Computed values

At the r2SCAN+rVV10 on r2SCAN geometries level, the recoil ejection of Cu from the surface of surface obtained by adding 16.7 Cl atoms per nm² to bare Cu(110) (kick along the outward normal to the Cu atom, which has 2 Cu-Cu and 4 Cu-Cl bonds to the surface and lies 1.65 Å below the highest atom, 0.72 nm² cell at 0 K) (remark: the same calculation in r2SCAN missed its lab check on differences between elements' cohesive energies) shows a neutral Cu removal energy at frozen geometry of 4.58 eV.
At the RPBE on r2SCAN geometries level, the recoil ejection of F from the surface of TiN(100) after 1.4 per nm² N-to-3 F replacements on the bare surface (kick along the outward normal to the F atom, which has 5 F-Ti bonds to the surface and lies 2.01 Å below the highest atom, 0.71 nm² cell at 0 K) (remark: not checked against measurements) shows a neutral F removal energy at frozen geometry of 5.10 eV.
At the PBEsol on r2SCAN geometries level, the recoil ejection of AlO from the surface of surface obtained by adding 1.2 O atoms per nm² to bare Al(111) (kick along the outward normal to the group AlO as a whole with ligands that it shared with its neighbours, which has 9 Al-Al and 2 O-Al bonds to the surface and whose Al lies 0.76 Å below the highest atom, 0.83 nm² cell at 0 K) (remark: the same calculation in r2SCAN missed its lab check on differences between elements' cohesive energies) shows an energy cost of removing a neutral AlO group with both fragment and surface held rigid of 6.67 eV.
According to PBEsol on r2SCAN geometries, the recoil ejection of Cl from the surface of H-terminated Si0.5Ge0.5(100)-(2×1), one H per dimer atom, with Cl replacing H at 1.6 nm⁻² (kick along the outward normal to the Cl atom, which has 1 Cl-Si bond to the surface and is outermost, 1.22 nm² cell at 0 K) (remark: not checked against measurements) has a neutral Cl removal energy at frozen geometry of 4.43 eV.
According to HSE06 on r2SCAN geometries, the recoil ejection of H from the surface of HBr/Si(100) at a coverage of 0.8 HBr per nm² (starting from the clean p(2×2) buckled-dimer surface) (kick along the outward normal to the H atom, which has 1 H-Si bond to the surface and lies 0.63 Å below the highest atom, 1.18 nm² cell at 0 K) (remark: the same calculation in r2SCAN missed its lab check on differences between elements' cohesive energies) has a neutral H removal energy at frozen geometry of 3.48 eV.
According to PBEsol on r2SCAN geometries, the recoil ejection of Al from the surface of fluorinated α-Al2O3(0001) (5.1 terminal + 5.1 bridging F nm⁻²) (kick along the outward normal to the Al atom, which has 5 Al-O and 1 Al-F bonds to the surface and lies 3.24 Å below the highest atom, 1.37 nm² cell at 0 K) (remark: not checked against measurements) has a neutral Al removal energy at frozen geometry of 16.31 eV.
According to r2SCAN+rVV10 on r2SCAN geometries, the recoil ejection of F from the surface of rearranged form of bare monoclinic HfO2(001), then modified (O replaced by 2 F: 5.7 per nm²) (kick along the outward normal to the F atom, which has 1 F-Hf bond to the surface and is outermost, 1.06 nm² cell at 0 K) (remark: not checked against measurements) has a neutral F removal energy at frozen geometry of 7.35 eV.
At the RPBE on r2SCAN geometries level, the recoil ejection of B from the surface of free monolayer of h-BN (kick 25° from the outward normal at a random open azimuth to the B atom, which has 3 B-N bonds to the surface and is outermost, 4.06 nm² cell at 0 K) (remark: not checked against measurements) shows a neutral B removal energy at frozen geometry of 15.95 eV.
At the PBEsol on r2SCAN geometries level, the recoil ejection of O from the surface of bare bixbyite In2O3(111) (kick 25° from the outward normal at a random open azimuth to the O atom, which has 3 O-In bonds to the surface and is outermost, 1.78 nm² cell at 0 K) (remark: not checked against measurements; not converged with the k-mesh) shows a neutral O removal energy at frozen geometry of 6.04 eV.
According to HSE06 on r2SCAN geometries, the recoil ejection of Mo from the surface of O-doped ML MoS2, 8.6 nm⁻² of O on S sites (kick along the outward normal to the Mo atom, which has 3 Mo-S and 3 Mo-O bonds to the surface and lies 1.63 Å below the highest atom, 1.40 nm² cell at 0 K) (remark: not checked against measurements) has a neutral Mo removal energy at frozen geometry of 13.77 eV.
At the r2SCAN+rVV10 on r2SCAN geometries level, the recoil ejection of MoBr from the surface of initially bare Mo(110), then modified (added Br: 7.2 per nm²) (kick along the outward normal to the group MoBr as a whole with ligands that it shared with its neighbours, which has 10 Mo-Mo, 1 Mo-Br and 2 Br-Mo bonds to the surface and whose Mo lies 2.07 Å below the highest atom, 0.84 nm² cell at 0 K) (remark: the same calculation in r2SCAN missed its lab check on differences between elements' cohesive energies) shows an energy cost of removing a neutral MoBr group with both fragment and surface held rigid of 8.76 eV.
According to PBEsol on r2SCAN geometries, the recoil ejection of Si(OH) from the surface of α-quartz SiO2(10-10) with 7.6 vicinal silanols per nm² (kick along the outward normal to the group Si(OH) as a whole, which has 3 Si-O bonds to the surface and whose Si lies 1.35 Å below the highest atom, 1.31 nm² cell at 0 K) (remark: not checked against measurements) has an energy cost of removing a neutral Si(OH) group with both fragment and surface held rigid of 16.63 eV.
According to r²SCAN, the recoil ejection of H from the surface of surface obtained by adding 14.2 H atoms per nm² to bare W(110) (kick along the outward normal to the H atom, which has 3 H-W bonds to the surface and is outermost, 0.85 nm² cell at 0 K) (remark: this method missed its lab check on differences between elements' cohesive energies) has a neutral H removal energy at frozen geometry of 3.13 eV.
At the RPBE on r2SCAN geometries level, the recoil ejection of GaF from the surface of reconstructed OH-terminated amorphous InGaZnO4 after addition of HF at 0.9 per nm² (kick along the outward normal to the group GaF as a whole, which has 4 Ga-O bonds to the surface and whose Ga lies 1.70 Å below the highest atom, 1.16 nm² cell at 0 K) (remark: not checked against measurements; a learned potential made the glass) shows an energy cost of removing a neutral GaF group with both fragment and surface held rigid of 6.65 eV.
At the HSE06 on r2SCAN geometries level, the recoil ejection of NH from the surface of β-Si3N4 (0001) face with 6.0 F/nm² plus 6.0 NH/nm² (kick 25° from the outward normal at a random open azimuth to the group NH as a whole, which has 2 N-Si bonds to the surface and whose N lies 1.32 Å below the highest atom, 1.50 nm² cell at 0 K) (remark: not checked against measurements) shows an energy cost of removing a neutral NH group with both fragment and surface held rigid of 7.58 eV.
According to RPBE on r2SCAN geometries, the recoil ejection of Br from the surface of surface obtained by adding 1.3 Br atoms per nm² to bare Ru(0001) (kick along the outward normal to the Br atom, which has 3 Br-Ru bonds to the surface and is outermost, 0.76 nm² cell at 0 K) (remark: the same calculation in r2SCAN missed its lab check on differences between elements' cohesive energies) has a neutral Br removal energy at frozen geometry of 3.12 eV.